HISS run on TiCoAl (I4mm) finished: lowest Γ-point phonon frequency excluding acoustic modes (imaginary reported as negative) = 199.6 cm⁻¹